Computed values

Calculations on tetragonal intermetallic NbNi8 (space group I4/mmm) (+1.5% (100) biaxial strain) with PBEsol yield a net magnetic moment μ of 0.08 μB per atom.

With HLE16, we obtain for rhombohedral scandium cobalt vanadium oxide Sc2CoVO6 (space group R3) a largest single-site spin moment (m_max) of 2.542 μ_B.

With HSE06, we obtain for Pb2ScBiO6 (space group Fm-3m) a theoretical energy band gap of 3.58 eV.

Calculations on hexagonal intermetallic CaScAu (space group P-62m) with r2SCAN+SOC yield a volume per atom of 24.2 Å3/atom.

Calculations on tetragonal strontium palladium zinc germanide Sr2Pd3ZnGe4 (space group P-4m2) with MS1 yield a volume per atom of 19.7 Å3/atom.

With r2SCAN, we obtain for Nb3B2 (space group P4/mbm) (+2.4% biaxial strain in the (001) plane) a strain perpendicular to the (001) plane of -1.240 %.

Calculations on tetragonal palladium lead arsenide Pd7PbAs2 (space group I4/mmm) with r2SCAN-L yield a volume per atom of 17.2 Å3/atom.

Calculations on La2AgHg (space group Fm-3m) with r2SCAN yield a volume per atom of 28.8 Å3/atom.